Simulation summary

| Crystal | Space group | Case | Method | Result |
|---|---|---|---|---|
| AlAs | P42/mnm | Si substituting for As, 1 in 16 | PET-OMat-S (machine-learned potential) | substitution energy 1.57 eV |
| Mo2O3 | R-3c | (10-11) surface, 9.7 Å film | PET-OMAD-S (machine-learned potential) | surface energy 2.07 J/m² |
| CsCl-type PdAl | - | Ga incorporated on the Pd sublattice, 6.25% Ga | HSE | density of states within about 0.4 eV of the Fermi level 0.250 states/eV per atom |
| GaAl$_{3}$As$_{3}$Sb | Pmm2 | neutral interstitial F atom, 32-atom cell | TM | calculated widest gap near the Fermi level 0.876 eV; calculated gap between filled and empty levels 0.000 eV |